Formula; Space group; System; Functional; Remark; Result
Ta5Pt; Cmmm; -; r²SCAN+SOC; -; theoretical band gap Eg 0.00 eV
gamma-TeO2; -; shear strain of +3% between the [010] and [001] directions; DFT-LDA; doubtful: it relaxed to a cell whose proportions differ from the given one's by over 8%; "ΔE vs. the undeformed cell 2.293 meV atom⁻¹; τ_shear 1.745 GPa"
Zn3Cd2S2Te3; Cm; -; r2SCAN meta-GGA; -; formation energy per atom -0.66 eV atom⁻¹
Ba2AlNbO6; Fm-3m; +2.4% uniaxial strain along [111]; DFT (PBEsol); without LO-TO splitting; top zone-centre optical mode 744 cm^-1